formula & symmetry & case & functional & average potential vs. Na metal for complete Na removal, calculated with PBEsol+U+V [V] \\
\hline
NaCuF$_{3}$ & P$\bar{1}$ & element: Na & PBEsol+U+V (each end's U and V by linear response) & 5.58 \\